Computed values

formula & space group & case & method & remark & result \\
\hline
pristine Pt(111) & - & C atom (in C3NiO3; bonded to O and Ni, and to Pt of the surface; one of 2 alike) of the adsorbed product of the step Ni(CO)4 → Ni(CO)3* + CO*, adsorbate coverage of 0.94 per nm² & r2SCAN+rVV10 & the program warned about the relaxation's electronic state; the product may have lower forms & C-O bond distance 1.16 Å; C-Ni bond distance 1.92 Å; C(adsorbate)-Pt(surface) bond distance 1.96 Å; vertical offset Δz from the highest non-H atom of the pre-adsorption surface 2.1 Å \\
α-cristobalite SiO2(101) with 4.9 single silanols per nm² & - & etch step (*O)SiF3 + HCOOH(g) → *OH + SiF3(OCHO)(g) (HCOOH breaking the last Si-O back bond; once the site has reacted with 2 HF), 1.63 nm² cell & HSE06-D3(BJ)//r2SCAN+rVV10 & not checked against measurements & ΔE$_{ads}$ prior to reaction (< 0 when bound) -0.72 eV; energy of the separated products relative to the separated reactants 0.60 eV; E(separated products) − E(separated reactants) at the best site found 0.52 eV; final-state energy relative to the separated reactants (products still adsorbed) -0.08 eV; desorption energy E$_{des}$ of the volatile product 0.68 eV \\
Ru(10-10) surface carrying 8.7 adsorbed hydrogen atoms per nm², with no termination before adsorption & - & removal of one surface atom as Ru(g), periodic surface cell, 0.92 nm² in area & RPBE//r2SCAN+rVV10 & not checked against measurements; an upper bound; its electronic state is in doubt; r2SCAN+rVV10's magnetism here may be an artefact & removal energy at the easiest site found, with any ligands taken from the surface 7.15 eV \\
amorphous InGaO_x (In/Ga = 2/1) & - & O atom (bonded to 3 In and 1 Ga; 3.44 Å from the defect) at interstitial H (charge -1; as a hydroxyl; nearest metals In at 2.6 Å, In at 2.6 Å, In at 2.8 Å, In at 2.9 Å and In at 3.3 Å) & HSE06 on r2SCAN geometries & such values missed their lab check; a learned potential made the glass; metals trap two of the electrons, and in HSE06 such forms are almost never as stable as charge +1 & C_Q (e²qQ/h) of ¹⁷O 2.86 MHz \\
bromellite (BeO) & - & substitutional B on the Be site (B$_{\mathrm{Be}}$), μ$_{tot}$(q = -1) = 0 μB, μ$_{tot}$(q = -2) = 1 μB & DD-r2SCAN & it has rearranged away from the named sites; one charge is never the lowest (negative U); one vibration describes it poorly; such values missed their lab check & Huang-Rhys parameter for charge state -1, from the relaxed geometry of charge state -2 41; effective vibrational quantum ħΩ at charge -1 along the generalized coordinate Q between charge states -1 and -2 61 meV; effective vibrational quantum ħΩ at charge -2 along the generalized coordinate Q between charge states -1 and -2 55 meV; PL FWHM (0 K, hole capture, initial charge -2) 0.75 eV \\
zinc-blende GaAs & F-43m & Zr on Ga's site, neutral, 1 unpaired electron & HSE06 & from a small supercell, whose images affect the defect strongly & on-site force constant of Zr along the softest direction 12.1 eV/Å²; middle eigenvalue of the on-site force-constant matrix of Zr 12.1 eV/Å²; on-site force constant of Zr along the stiffest direction 12.9 eV/Å² \\
an As vacancy near the interface of Al2O3 on cation-terminated In0.5Ga0.5As(001) & - & 2.0 Å into the In0.5Ga0.5As from interface 1, the upper cation-terminated (001) face of In0.5Ga0.5As against Al2O3 & TASK & one site in one model; a metastable level in HSE06; includes a wider rearrangement of the stack; the same calculation in HSE06 missed its lab check & trap energy E$_T$ − E$_V$ for the +1/0 transition, with respect to the In$_{0.5}$Ga$_{0.5}$As valence band 0.54 eV; trap energy E$_T$ − E$_V$ for the 0/-1 transition, with respect to the In$_{0.5}$Ga$_{0.5}$As valence band 0.53 eV \\
monoclinic Ga$_2$O$_3$ & - & vacancy–Ti defect pair (Va$_{\mathrm{Ga}}$–Ti$_{\mathrm{Ga}}$), defect charge -2, Ga site with CN = 4, host d(Ga–O) = 1.84–1.87 Å & r²SCAN & such values missed their lab check, which had only other elements & average change in gallium 2p binding energy from its perfect-crystal value for 4 atoms 2.9 Å from the defect center (initial-state approximation) -0.60 eV; average change in gallium 2p binding energy from its perfect-crystal value for 3 atoms 3.4 Å from the defect center (initial-state approximation) -0.58 eV \\
Si-doped BAs (F-43m, 5.7×10²⁰ cm⁻³, 1.56% of As sites substituted) & - & neutral dopants arranged periodically, cell fixed to the undoped r2SCAN cell & r²SCAN & the same calculation in HSE06 missed its lab check & SOC correction to m*$_{opt}$ for the undoped host with rigid bands filled to the same hole density 14 % \\
the gas-phase oxidative addition Rh(C2H4)2(acac) + HI → RhH(C2H4)2(acac)I & - & acac: acetylacetonate & PBE0-D3(BJ)//ωB97X-D3(BJ) & the same calculation in ωB97M-V missed its lab check on transition metals' reaction enthalpies; a species has a lower, rearranged form & Δ$_r$H(298 K) -22.2 kJ/mol \\
amorphous oxide with a metal composition of In:Ga:Zn = 2:3:1 & - & O atom (bonded to 2 In, 1 Ga and 1 Zn; 3.53 Å from the defect) at an O vacancy with one H 2.1 Å away (charge -1; as H on metal; the missing O was bonded to 1 In and 2 Ga; the metals nearest to the vacant site are Ga at 1.6 Å, Ga at 1.6 Å, In at 2.3 Å, Ga at 3.5 Å and Ga at 3.8 Å) & HSE06 on r2SCAN geometries & such values missed their lab check; a learned potential made the glass; metals trap two of the electrons, and in HSE06 such forms are almost never as stable as charge +1 & C_Q (e²qQ/h) of ¹⁷O -2.53 MHz \\
substrate-free ZrO$_2$ film with a thickness of 8 cation layers, cut parallel to the (101) plane of the polar Pca21 crystal & - & c as the polar axis, biaxial strain of +1.5%, no adsorbates & r2SCAN+rVV10 & not checked against measurements; it may have no barrier to the lower form; only metastable & interlayer spacing between cation layers 6 and 7 (numbered from the positively polarized surface) 1.772 Å \\
reaction [Sc(NO$_3$)(H$_2$O)$_5$]²⁺ ⇌ [Sc(NO$_3$)(OH)(H$_2$O)$_4$]⁺ + H⁺ in aqueous solution & - & ligand, in any protonation state: nitrate & ωB97M-V/SMD//B3LYP-D4 with 12 explicit outer waters plus a DLPNO-CCSD(T) correction found without them & the same calculation in ωB97M-V/SMD missed its lab check; the method's mean absolute error on like measurements is 1.9 log units; a species may have a lower form & pK_a at 25 °C 6.2 \\
monoclinic HfO$_2$ & - & Cu–Mg defect pair (Cu$_{\mathrm{i}}$–Mg$_{\mathrm{Hf}}$), charge +2, spin 1/2, about C1 symmetry, nucleus: Cu with 4 O at 1.81 to 1.84 Å, 1 Mg at 2.49 Å and 1 Hf at 2.65 Å, part of the defect, 3.57 Å from the atom with the most spin & r2SCAN on HSE06 geometries & transition-metal guests' couplings missed their lab check & A$_{iso}$(⁶³Cu) -10.7 MHz; anisotropic part (A∥ − A$_{iso}$)/2 of the ⁶³Cu hyperfine interaction 1.02 MHz \\
orthorhombic ZrSi$_2$ & Cmcm & substitutional W on the Si site (W$_{\mathrm{Si}}$), most stable of the symmetry-inequivalent sites & RPBE on r2SCAN geometries & not checked against measurements & heat of solution of tungsten (references: bulk W and bulk Si) 2.29 eV \\
Ta2C & P-3m1 & interstitial Ti & r²SCAN & not checked against measurements; a lower, disordered structure isn't counted & Ti defect formation energy (reference: elemental bulk Ti) 7.03 eV \\
the reaction Hf(N(CH3)2)2* + H* → Hf(N(CH3)2)* + HN(CH3)2* on Hf/N-terminated HfN(100) & - & - & optB88-vdW//rev-vdW-DF2 & this method puts whole depositions too far uphill & reaction energy at infinite separation of the adsorbed species 1.85 eV \\
β-Si3N4(0001) with 6.0 F and 6.0 NH per nm² & - & etch step (*N)2(*NH)SiF + HCl(g) → (*N)(*NH)SiClF + *NH (HCl breaking the Si-N back bond (to *N)), 1.50 nm² cell & r2SCAN+rVV10 & one edge is a state of the slab's back & pre-reaction highest occupied energy level of the slab with respect to vacuum -6.26 eV; pre-reaction lowest unoccupied energy level of the slab with respect to vacuum -1.67 eV \\
amorphous In-Ga-Zn oxide (In:Ga:Zn = 3:1:2) & - & O atom (bonded to 4 In; to 3 In without the defect; 2.63 Å from the defect) at an O vacancy with one H 2.0 Å away (charge -1; as H on metal; the missing O was bonded to 3 In; the metals nearest to the vacant site are In at 1.7 Å, In at 1.7 Å, In at 2.2 Å, Ga at 3.6 Å and Ga at 3.6 Å) & LAK on r2SCAN geometries & such values missed their lab check; a learned potential made the glass; metals trap two of the electrons, and in HSE06 such forms are almost never as stable as charge +1 & C_Q (e²qQ/h) of ¹⁷O 3.07 MHz \\
amorphous-phase La$_2$Si$_2$O$_7$ & - & reaction Si-O + NH3 → Si-NH2 + H-O of one molecule with one Si-O bond, arithmetic mean across 2 typical bonds & rev-vdW-DF2 on r2SCAN+rVV10 geometries & barely checked against measurements; a learned potential made the glass; probably about 0.2 eV too low, to judge by coupled cluster on molecules; the search is unsure in glasses with a metal; at some sites the attacked bond doesn't fully break; a higher saddle may lie on the way; includes the molecule's move from another atom, where it may react more easily & activation energy relative to the molecule's lowest-energy state next to the bond 1.71 eV \\
amorphous InZnO_x (In/Zn = 5/1) & - & Zn atom (bonded to 4 O at 1.94 to 2.04 Å), non-defective cell, melt-quench realization 5 & r²SCAN & such values missed their lab check; a learned potential made the glass; the sign means little, as η is near 1 & ⁶⁷Zn C_Q 14.9 MHz; η$_Q$ 0.96 \\
Ge-I & - & Ga–vacancy pair (Va$_{\mathrm{Ge}}$–Ga$_{\mathrm{Ge}}$), at the measured lattice, charge 0, spin 1/2, about Cs symmetry, nucleus: Ge with 4 Ge at 2.45 to 2.48 Å, 5.91 Å from the atom with the most spin, mean of 2 alike & DD-PBE0 on HSE06 geometries & sensitive to the k-mesh & net unpaired spin inside the atomic Voronoi polyhedron 0.025 electrons \\
regular Si-O bond near the a-Y$_2$O$_3$/a-SiO$_2$ interface & - & 0.7 Å into the amorphous SiO2 from interface 1, total charge 0, reaction: Si-O + H2 → Si-H + H-O & r²SCAN & one path at one site in one model; may include a change elsewhere in the stack; not checked against measurements & barrier for the forward reaction 1.32 eV; backward barrier 1.40 eV; reaction energy -0.08 eV \\
gaseous ZrO(OH)2 & - & name: dihydroxooxozirconium & G0W0@ωB97X-D3(BJ)//ωB97X-D3(BJ) & not checked against measurements & E$_B$ of occupied level 1 (numbered from the HOMO, degenerate levels grouped) 10.6 eV; E$_B$ of occupied level 2 (numbered from the HOMO, degenerate levels grouped) 10.9 eV; E$_B$ of occupied level 3 (numbered from the HOMO, degenerate levels grouped) 11.5 eV; E$_B$ of occupied level 4 (numbered from the HOMO, degenerate levels grouped) 12.1 eV; E$_B$ of occupied level 5 (numbered from the HOMO, degenerate levels grouped) 12.7 eV; E$_B$ of occupied level 6 (numbered from the HOMO, degenerate levels grouped) 16.5 eV \\
bare rutile TiO2(110) & - & ordered monolayer of the carboxylic acid C12H24O3 (R-COOH → RCOO* + H*, R = 11-hydroxyundecyl, H* on a surface anion), 2.61 molecules per nm², 1 per cell & rev-vdW-DF2 & sensitive to the slab's thickness & N$_{gauche}$ in the tails 0 per cell; average number of molecule–surface bonds 2 per molecule; average O–Ti bond length (molecule–surface) 2.08 Å \\
low-density non-crystalline InGaZnO$_4$ (mass density 5.53 g/cm³) & - & O atom (neighbours Zn at 1.91 Å (which has 5 O), Zn at 1.95 Å (5 O), In at 2.19 Å (6 O), In at 2.49 Å (5 O)), defect-free, melt-quenched sample 7, broadened by 1 eV, energy scale aligned to the experimental peak of ZnO & r2SCAN with a full core hole & such values missed their lab check; a learned potential made the glass & oxygen K-edge photoabsorption onset (defined by σ reaching 0.25 Mb) 531.56 eV; O K-edge absorption centroid position in the 528–548 eV window 538.47 eV; energy position of peak 1 of 5 in the O K-edge X-ray absorption near-edge structure 532.9 eV; energy of the 2nd of 5 peaks in the O K-edge XANES 534.6 eV; O K-edge photoabsorption peak location (no. 3 of 5) 537.3 eV; O K-edge XAS peak position (4th of 5 peaks) 541.5 eV \\
HfZrO$_4$ & Pc & Ti–Al defect pair (Ti$_{\mathrm{Hf}}$–Al$_{\mathrm{Zr}}$), polar orthorhombic phase, Hf and Zr in alternate (001) planes, charge -2, spin 1/2, about C1 symmetry, nucleus: Hf with 7 O at 2.02 to 2.31 Å, 3.78 Å from the atom with the most spin & HSE06 & - & net unpaired spin inside the atomic Voronoi polyhedron 0.002 electrons; d-orbital spin population in the atom's PAW sphere 0.002 electrons \\
adsorbate-free 4H-SiC(11-20) surface & - & O atom (in C5H7O2; bonded to C, and to Si of the surface; one of 2 alike) of reacted acetylacetone (enol) (split into C5H7O2 (on C and Si) and H (on C)), adsorbate coverage of 0.93 per nm² & HSE06 ΔSCF on r2SCAN+rVV10 geometries & not checked against measurements; other products may be lower & ΔBE(O 1s) relative to gas-phase acacH (O bonded to C) -0.50 eV \\
parallel bilayer of Bi2SeTe2 in AbCaB AbCaB stacking & - & registry given bottom first, anions in caps & optB86b-vdW & not checked against measurements & valence band edge referenced to the upper vacuum level -5.335 eV; conduction band edge E$_c$ relative to the vacuum level on the upper side -4.692 eV \\
gaseous V(SiH3)3 & - & name: tris(silyl)vanadium & CCSD(T)//ωB97X-D3(BJ) & not checked against measurements & adiabatic EA with rearrangement of the anion 2.53 eV; vertical detachment energy of the rearranged anion 3.30 eV \\
O-deficient site (V_O) with added F close to the a-HfO$_2$/a-SiO$_2$ interface & - & 2.7 Å from interface 1 on the amorphous HfO$_2$ side & r²SCAN & one site in one model; shallow levels aren't counted; includes a wider rearrangement of the stack & preferred charge state for a Fermi level at the valence band top of amorphous HfO$_2$ 1 e; stable defect charge for the Fermi level at the bottom of the conduction band of amorphous HfO$_2$ -1 e \\
amorphous oxide with a metal composition of In:Ga:Zn = 1:4:1 & - & hydroxyl's O at interstitial H (charge +1) & LAK ΔSCF on r2SCAN geometries & a learned potential made the glass; some sites include a lasting rearrangement of the glass & site-to-site variation (1σ) in the O 1s core-level shift across 32 sites 0.37 eV \\